Computed values

Compound  Symmetry  Functional  Formation enthalpy [eV/atom]
Ga3Al4SbAs6  R3  DFT-HSE06  -0.5
MoCrAl3Si  P2/c  DFT-r2SCAN  -0.2
Li2Ba2Sr2Sc2HfO8Te2  I4/mmm  DFT-r2SCAN  -3.0
Ba4LaAsS4  I4/m  r²SCAN+rVV10  -2.3